Computed values

With BEEF-vdW, on RPBE's structures, we obtain for the (010) face of AgAu2KPt2 (Cmmm) (slab: large) (remark: relaxed again to a volume 10% larger than its try's) a ΔE_OH* (BEEF-vdW) of -0.79 eV. With BEEF-vdW, on RPBE's structures, we obtain for the (100) surface of RhBi2 (P21/c) (slab: large) a ΔE_OH* (BEEF-vdW) of 0.34 eV, a ΔE_OOH* (BEEF-vdW) of 3.51 eV and a BEEF-vdW adsorption energy difference (OH minus OOH) of -3.17 eV. Calculations on the (111) face of CaCu6O8 (Fm-3m) with BEEF-vdW, on RPBE's structures yield a ΔE_OH* (BEEF-vdW) of 0.89 eV, a ΔE_OOH* (BEEF-vdW) of 3.73 eV and a BEEF-vdW adsorption energy difference (OH minus OOH) of -2.84 eV. Calculations on the (111) face of GaO8Pt6 (Fm-3m) (slab: large) with BEEF-vdW, on RPBE's structures yield a ΔE_OH* (BEEF-vdW) of -0.05 eV. With BEEF-vdW, on RPBE's structures, we obtain for the (0001) surface of Pt13Te15 (R3m) (slab: large) a ΔE_OH* (BEEF-vdW) of 0.81 eV, a ΔE_OOH* (BEEF-vdW) of 3.96 eV and a BEEF-vdW adsorption energy difference (OH minus OOH) of -3.15 eV.